When Be on Al's site next to Zn on Al's site in wurtzite AlN in P63mc (charge +1, spin 3/2, about Cs symmetry, nucleus: N with 3 Al at 1.90 to 1.93 Å and 1 Zn at 2.11 Å, 5.29 Å from the atom with the most spin) is calculated with PBEsol on HSE06 geometries (remark: a lower, rearranged state exists; a state with opposed spins is lower; the ground state is unsure; not a gapped ground state in this method), the ¹⁴N Fermi contact hyperfine constant is 2.97 MHz, the ¹⁴N dipolar HFCC A<sub>dip</sub> (A∥ = A<sub>iso</sub> + 2A_dip) is 5.58 MHz, the ¹⁴N nuclear quadrupole coupling constant is 3.48 MHz and the atomic spin population (Voronoi partitioning) is 0.381 electrons.
When interstitial Ir in beta-Si3N4 in P63/m (charge 0, spin 1/2, about C1 symmetry, nucleus: N with 3 Si at 1.73 to 1.74 Å, 3.18 Å from the atom with the most spin) is calculated with PBEsol on HSE06 geometries, the ¹⁴N Fermi contact hyperfine constant is 1.85 MHz, the ¹⁴N dipolar HFCC A<sub>dip</sub> (A∥ = A<sub>iso</sub> + 2A_dip) is 0.67 MHz, the ¹⁴N nuclear quadrupole coupling constant is -2.16 MHz and the atomic spin population (Voronoi partitioning) is 0.015 electrons.
We ran DD-PBE0 on HSE06 geometries on a pair made of a substitutional germanium impurity at the gallium site and a substitutional cadmium impurity at the gallium site in wurtzite gallium mononitride in #186 (charge +1, spin 1/2, about C1 symmetry, nucleus: N with 3 Ga at 1.90 to 1.93 Å and 1 Cd at 2.13 Å, 3.54 Å from the atom with the most spin) and found that its ¹⁴N Fermi contact hyperfine constant is 1.99 MHz, its ¹⁴N dipolar HFCC A<sub>dip</sub> (A∥ = A<sub>iso</sub> + 2A_dip) is 3.90 MHz, its ¹⁴N nuclear quadrupole coupling constant is 0.64 MHz and its atomic spin population (Voronoi partitioning) is 0.074 electrons.
We ran PBEsol on HSE06 geometries on a pair made of a boron vacancy and a substitutional oxygen impurity at the nitrogen site in c-boron nitride (charge +1, spin 3/2, about C3v symmetry, nucleus: N with 4 B at 1.57 Å, 2.41 Å from the atom with the most spin, mean of 3 alike) (remark: a state with opposed spins is lower; not HSE06's ground state) and found that its ¹⁴N Fermi contact hyperfine constant is 2.16 MHz, its ¹⁴N dipolar HFCC A<sub>dip</sub> (A∥ = A<sub>iso</sub> + 2A_dip) is 1.15 MHz, its ¹⁴N nuclear quadrupole coupling constant is 0.27 MHz and its atomic spin population (Voronoi partitioning) is 0.058 electrons.